First-principles data

amorphous InGaZnO4 of low density (4.75 g/cm³), In atom (neighbours O at 2.10, 2.14, 2.19 and 2.37 Å; nearest metal In at 3.06 Å; 2.04 Å from the defect) with the most spin in its sphere at an O vacancy (charge +1; the missing O was bonded to 3 In; nearest metals In at 2.0 Å, In at 2.3 Å, In at 2.4 Å, Ga at 3.3 Å and Ga at 3.7 Å) by LAK on r2SCAN geometries (remark: not checked against measurements; a learned potential made the glass; the isotropic part lacks core polarization; this form is never the stable one in HSE06) => ¹¹⁵In hyperfine tensor average (A_xx + A_yy + A_zz)/3 3810 MHz, ¹¹⁵In A-tensor principal value (smallest by absolute value) 3739 MHz, middle eigenvalue of the In-115 hyperfine matrix (ordered by magnitude) 3750 MHz, largest-magnitude eigenvalue of the In-115 hyperfine matrix 3940 MHz